Within ωB97X-D3(BJ), an intermediate of the gas-phase ligand exchange NiCp2 + Al(CH3)3 → Ni(CH3)Cp + Al(CH3)2Cp (spin multiplicity 3, containing both old and new bonds) is found to have a Ni-C bond length (bond that breaks during the reaction) of 2.31 Å, a Mayer bond order of the reaction's scissile Ni–C bond of 0.83, an Al-C bond length (bond that breaks during the reaction) of 2.08 Å, a Mayer bond order of the reaction's scissile Al–C bond of 0.65, a Ni–C distance (bond formed in the reaction) of 2.17 Å and a Ni-C MBO (bond formed on reaction) of 0.52.
Within r2SCAN, the Rh2Si-terminated MnP-type RhSi(101) / 7.7 O atoms per nm² / Rh2Si-terminated MnP-type RhSi(101) junction (from the lower lead upward, close-packed rows aligned, the leads mutually twinned) (remark: this method missed its lab check; an idealized interface; the parted faces rebuild; a lower structure may exist) is found to have a work of separation W$_{sep}$ at the weakest plane of 2.27 J/m2.
2H-WS$_2$ (space group P63/mmc) with Nb replacing 2% of the W atoms (3.7×10²⁰ cm⁻³) (periodically doped bulk layered solid, neutral dopants, cell held at the pristine r2SCAN+rVV10 size and shape, no spin-orbit interaction) was studied in TASK on r2SCAN+rVV10 geometries (remark: not checked against measurements), where its carrier group velocity at the Fermi surface divided by that of the pristine host band, corrected for the array's zone folding equals 0.99, its fraction of spectral weight remaining in the unfolded band at the Fermi surface (FS) equals 88 %, its projection of the band onto Nb atoms at the Fermi surface equals 4.2 % and its replaced-atom character of the undoped band at the Fermi surface equals 1.3 %.
w-Al$_{0.83}$Sc$_{0.17}$N with mutually compensating cation and nitrogen vacancies (4.17% and 4.17% of the respective sublattices) (σ = 0, single SQS configuration, Al$_{38}$Sc$_8$N$_{46}$) was studied in r2SCAN+rVV10, where its volume per cation equals 21.98 Å^3, its lattice parameter ratio c/a equals 1.546 and its average internal parameter u equals 0.4032.